Formula  Space group  System  Theory  Lattice thermal conductivity in its best direction at 300 K by the Boltzmann equation in HSE06 [W/(m K)]  Mean lattice thermal conductivity with one isotope of each element at 300 K by the Boltzmann equation in HSE06 [W/(m K)]  Share of the heat-carrying phonons' scattering that is by four-phonon collisions at 300 K by the Boltzmann equation in HSE06 [%]  Free path beyond which half of the heat is carried at 300 K by the Boltzmann equation in HSE06 [nm]  Lattice thermal conductivity along a at 300 K by the Boltzmann equation in HSE06 [W/(m K)]  Lattice thermal conductivity along b at 300 K by the Boltzmann equation in HSE06 [W/(m K)]
Mg3Nb2O8  C2/c  temperature: 300  hybrid DFT (HSE06)  6.32  5.12  5.0  26.9  4.21  4.84
Bi2CaTe4  R-3m  temperature: 300  HSE06+D3  3.49  2.93  9.5  32.7  3.49  3.49